Simulation summary

[GGA-PBEsol] PtReN2 (P63/mmc), (10-13) surface: surface energy σ = 2.82 J/m^2